First-principles data

GGA-PBEsol gives a neutral vacancy on the N sublattice (VN) (site 5 of 7) in monoclinic ScGa<sub>3</sub>Al<sub>3</sub>N<sub>7</sub> (Cm) (42-site supercell) a net spin magnetisation per cell of 1 μB and a largest atomic spin magnetic moment of 0.101 μB. AM05 gives neutral interstitial H (H<sub>i</sub>) in rhombohedral Rb<sub>2</sub>ScInCl<sub>6</sub> (R-3) (30-site supercell) a net spin magnetisation per cell of 1 μB and a largest atomic spin magnetic moment of 0.348 μB. LDA gives P substituting for In in TlSe-type InGaTe2 (I4/mcm) (1 in 8) (remark: doubtful: the moment doesn't fit the electron count, so bands are partly filled on this k-mesh) a net spin magnetisation per cell of 1.522 μB and a largest atomic spin magnetic moment of 0.366 μB. r²SCAN predicts that a Ti dopant on a Ga site (TiGa) in wurtz-stannite AgCd<sub>2</sub>GaS<sub>4</sub> (sublattice concentration 1/4) has a net spin magnetisation per cell of 1 μB and a largest atomic spin magnetic moment of 0.803 μB.